## SrO (P6<sub>3</sub>/mmc, No. 194), initial structure: wurtzite
N12 results
total energy with respect to the NaCl-type structure: 53.44 meV atom⁻¹

## SrTe (P6<sub>3</sub>/mmc, No. 194)
DFT-HSE06 results
remark: doubtful: it includes the strain energy of another functional's geometry
total energy with respect to the NaCl-type structure: 59.84 meV atom⁻¹

## TiN (R3m, No. 160)
DFT-HSE06 results
remark: doubtful: it includes the strain energy of another functional's geometry
total energy with respect to the NaCl-type structure: 82.28 meV atom⁻¹